According to GGA-PBEsol, Cu3In5 (Pm) ((001) plane strained biaxially by -1.5%) has a volume of 19.5 Å³ per atom.